{"compound": "Fe4Co3Ni", "space_group": "Cmmm", "system": "+1.5% uniaxial strain along [010]", "method": "DFT-PBE", "density of states within about 0.2 eV of the Fermi level [states/eV per atom]": 1.037, "spin polarisation near the Fermi level [%]": -70.69, "largest spin moment on one atom [μB]": 2.764, "energy relative to the unstrained cell [meV/atom]": 0.583, "uniaxial stress, positive in tension [GPa]": 1.074}
{"compound": "InGa2AlAs4", "space_group": "Cm", "system": "+0.75% uniaxial strain along [001]", "method": "PET-OMat-S (machine-learned potential)", "volume [Å³/atom]": 25.2}
{"compound": "CoAlCu2", "space_group": "P4mm", "method": "MACE-MPA-0 (machine-learned potential)", "volume [Å³/atom]": 11.9}
{"compound": "BiF₆NaRb₂", "space_group": "P4/mmm, #123", "method": "DFT-PBEsol", "energy of formation [eV/atom]": -2.57}
{"compound": "CoPdF4", "space_group": "Cmmm", "method": "DFT-PBE", "remark": "doubtful", "density of states within about 0.2 eV of the Fermi level [states/eV per atom]": 1.168, "spin polarisation near the Fermi level [%]": -55.48}
{"compound": "AuMgN", "space_group": "F4̄3m, #216", "method": "PET-OMat-S (machine-learned potential)", "volume [Å³/atom]": 14.5}
{"compound": "Y6ScGaN8", "space_group": "C2/m", "method": "PET-OMat-S (machine-learned potential)", "shear modulus (Hill average) [GPa]": 93.27, "Young's modulus (Hill average) [GPa]": 233.6, "Poisson's ratio (Hill average)": 0.252, "longitudinal speed of sound in a polycrystal [km/s]": 7.005, "transverse speed of sound in a polycrystal [km/s]": 4.033, "elastic Debye temperature [K]": 556.4}
{"compound": "Tl6Ti2VF18", "space_group": "P-3m1", "method": "PBE+U", "largest spin moment on one atom [μB]": 0.990}
{"compound": "indium (In)", "space_group": "Im3̄m, #229", "system": "body-centred cubic before optimization", "method": "LDA (VWN)", "density of states within about 0.2 eV of the Fermi level [states/eV per atom]": 0.471, "mean Fermi velocity [10⁵ m/s]": 14.40}
{"compound": "Mo₃S₅Se₃W", "space_group": "P3m1, #156", "system": "-1.6% (0001) biaxial strain", "method": "GFN1-xTB (tight binding)", "remark": "doubtful: it relaxed to a cell whose proportions differ from the given one's by over 8%", "volume [Å³/atom]": 17.7}
{"compound": "indium oxide (In₂O₃)", "space_group": "Pnma, #62", "method": "DFT-PBE", "remark": "doubtful: the gap is so narrow that the bands may be inverted", "mean electron mass [m_e]": 0.09, "experimental value": "In2O3 (Ia-3): electron mass = 0.3 m_e (density-of-states)"}
{"compound": "LiMn₂NaS₄", "space_group": "Pmm2, #25", "system": "-0.5% (001) biaxial strain", "method": "vdW-DF2", "remark": "not the ground state", "density of states within about 0.2 eV of the Fermi level [states/eV per atom]": 0.430, "spin polarisation near the Fermi level [%]": 67.55, "largest spin moment on one atom [μB]": 3.845}
{"compound": "HfNb₂O₆", "space_group": "P3̄m1, #164", "method": "DFT-PBEsol", "energy of formation [eV/atom]": -2.85}
{"compound": "niobium dioxide (NbO₂)", "space_group": "C2/m, #12", "system": "-4.5% strain along the [001] axis, no transverse cell relaxation", "method": "DFT-PBE", "mean distance to the nearest neighbour [Å]": 1.927, "shortest distance from O to its first shell of neighbours [Å]": 1.781, "longest distance from O to its first shell of neighbours [Å]": 2.141}
{"compound": "MoNaO₃", "space_group": "R3̄c, #167", "system": "initialized in the R3̄c phase", "method": "DFT-PBEsol", "volume [Å³/atom]": 11.4}
{"compound": "Bi₂Sc₂Se₃Te₃", "space_group": "Cm, #8", "method": "PBE+D3(BJ)", "energy of formation [eV/atom]": -0.75}
{"compound": "BaSb₂", "space_group": "P2₁/m, #11", "method": "DFT-PBEsol", "volume [Å³/atom]": 34.2}
{"compound": "TaNbCN", "space_group": "P-6", "system": "+1.5% biaxial strain in the (11-20) plane", "method": "DFT-PBE", "lattice constant a [Å]": 5.322, "lattice constant c [Å]": 6.009, "density [g/cm³]": 10.27, "mean distance to the nearest neighbour [Å]": 2.112, "shortest distance from N to its first shell of neighbours [Å]": 2.028, "longest distance from N to its first shell of neighbours [Å]": 2.266}
{"compound": "GaInS₂Te", "space_group": "Imm2, #44", "method": "PET-MAD-S 1.6 (machine-learned potential)", "remark": "without LO-TO splitting", "top optical phonon [cm-1]": 363}
{"compound": "CoNiSi", "space_group": "P6₃/mmc, #194", "method": "revPBE", "density of states at the Fermi level [states/eV per atom]": 0.584, "spin polarisation near the Fermi level [%]": -20.08, "largest spin moment on one atom [μB]": 0.355}
{"compound": "CuC₅N₃H₄S", "space_group": "P2₁, #4", "method": "PBE+D3(BJ)", "mean electron mass [m_e]": 6.09}
{"compound": "AsBrNi₂", "space_group": "P6̄m2, #187", "method": "DFT-PBE", "volume [Å³/atom]": 16.8}
{"compound": "CaLuMn₂O₆", "space_group": "Pmc2₁, #26", "method": "PBE+U", "lattice constant a [Å]": 7.536, "lattice constant b [Å]": 5.279, "lattice constant c [Å]": 5.534}
{"compound": "BaGe₂Rh₂", "space_group": "I4/mmm, #139", "method": "DFT (LDA)", "density of states within about 0.2 eV of the Fermi level [states/eV per atom]": 0.291}
{"compound": "Ge₂Ni₃PtSi₂", "space_group": "Pm, #6", "system": "+1.5% (001) biaxial strain", "method": "RPBE", "density of states within about 0.2 eV of the Fermi level [states/eV per atom]": 0.287}
{"compound": "AlGaMn₂Pb₂", "space_group": "P4mm, #99", "system": "in the Mn₂GaAlSn₂ lattice", "method": "SCAN", "density of states within about 0.2 eV of the Fermi level [states/eV per atom]": 0.516, "spin polarisation near the Fermi level [%]": -34.89, "largest spin moment on one atom [μB]": 3.487}
{"compound": "CoFeNiPd", "space_group": "Pmmm, #47", "system": "+1.5% (100) biaxial strain", "method": "DFT-PBE", "remark": "doubtful", "mean Fermi velocity [10⁵ m/s]": 3.765}
{"compound": "CoFe₂MnNi₈", "space_group": "P4/mmm, #123", "system": "-4.5% strain along the [001] axis, no transverse cell relaxation", "method": "PET-OMat-S (machine-learned potential)", "energy relative to the unstrained cell [meV/atom]": 16.78, "uniaxial stress, positive in tension [GPa]": -11.27}
{"compound": "AgCu₃O₂", "space_group": "Cmce, #64", "system": "+2% strain along the [100] axis, no transverse cell relaxation", "method": "GLLB-SC", "calculated band gap [eV]": 1.01}
{"compound": "C₄NbTaV₂", "space_group": "C2/m, #12", "method": "DFT-PBEsol", "density [g/cm³]": 8.878, "mean distance to the nearest neighbour [Å]": 2.125, "lattice constant a [Å]": 9.995, "lattice constant b [Å]": 3.051, "lattice constant c [Å]": 5.282, "β of the conventional cell [°]": 100.1}
{"compound": "Ag₂Au₃", "space_group": "P3̄m1, #164", "method": "SevenNet-0 (machine-learned potential)", "energy of formation [eV/atom]": 0.07}
{"compound": "TiNb3Li4", "space_group": "Im-3m", "system": "-3% biaxial strain in the (111) plane", "method": "DFT-PBEsol", "remark": "without LO-TO splitting", "top optical phonon [cm-1]": 518}